Calculated properties

HSE06-D3(BJ)//r2SCAN+rVV10 gives the reaction O-InEt2* + H2O → O-InEt(OH)* + C2H6 (co-reactant's ligand exchange; following O-H* + InEt3 → O-InEt2* + C2H6; the grafted In is bonded to two O of the surface) on a-InGaZnO$_4$ at a surface coverage of 6.9 OH/nm² (1.16 nm² cell) (remark: one patch of a glass that a learned potential made) a calculated thin-slab band gap including surface states before the reaction of 2.79 eV, a position of the slab's highest filled level on the vacuum scale prior to the reaction step of -6.29 eV and a lowest unoccupied orbital energy of the unreacted slab on the vacuum scale of -3.50 eV.